Calculated properties

Crystal, Space group, System, Theory, Remark, Result
chalcopyrite zinc germanium arsenide, -, (100)-plane biaxial strain: +1%, SevenNet-0 (machine-learned potential), -, strain energy per atom 0.787 meV atom⁻¹; avg. in-plane stress (+ = tension) 0.548 GPa
orthorhombic aluminium vanadate (AlVO4), Cmcm, -, SCAN, -, calculated min. direct gap 3.478 eV
BaSmFe2O5, P4/mmm, -, PBEsol+DMFT, -, largest long-lived d-shell local moment in the paramagnetic state 4.140 μ_B; maximum short-time (τ = 0) d-shell moment 4.206 μ_B
tetragonal MoNb2Si2, P4/mbm, -, HSE06, -, compression modulus 226 GPa
cubic AuW3, Pm-3n, +0.8% [111] uniaxial strain, PBEsol, -, cell volume per atom 15.8 A^3/atom
wolframite-type NiMoO4, P2/c, -1% biaxial strain in the (001) plane, HSE06, -, maximum distance from Mo to its first-shell neighbors 2.137 Å; strain along the (001) plane normal 0.776 %
rhombohedral Fe3N2, R-3c, -, SevenNet-0 (machine-learned potential), -, elastic constant C44 56.44 GPa; ν (Hill average) 0.399; longitudinal sound speed in the polycrystalline material 5.546 km/s; transverse wave speed c_T in a polycrystalline solid 2.275 km/s; Debye temperature from elastic constants 371.0 K
trigonal IrLiS2, P-3m1, -, HSE06, -, calculated bandgap energy 2.18 eV
Ca2HgO2Br2, C2/m, -, MACE-MPA-0+D3(BJ) (machine-learned potential), without LO-TO splitting, highest phonon wavenumber at q = 0 (without LO–TO splitting) 574 1/cm
orthorhombic Fe2Ge8NiRh, Immm, -, HSE06, -, N(E) within ~0.4 eV of E_F 0.205 states/eV per atom; spin polarization near E_F 12.93 %; largest local spin magnetic moment μ_spin 1.488 μ_B
RbCuMnTe2, I-4m2, -1.2% uniaxial strain along [001], SCAN+rVV10, -, total magnetic moment per atom 1.00 μB/atom
orthorhombic C2V5Zn, Immm, -, PET-OMat-S (machine-learned potential), -, E_f -0.33 eV atom⁻¹
tetragonal LiPt8, I4/mmm, -, r²SCAN+SOC, -, E_f -0.18 eV atom⁻¹
trigonal Ag4Au5Bi, P3m1, -, PET-OMAD-S (machine-learned potential), -, E_f 0.17 eV atom⁻¹
orthorhombic carbon disulphide (CS2), Pbcn, -, r²SCAN+D3(BJ), -, calculated bandgap energy 3.07 eV
orthorhombic AgHfIr, Cmcm, lattice fixed to that of HfIrCu, WC, -, N(E) within ~0.2 eV of E_F 0.401 states/eV per atom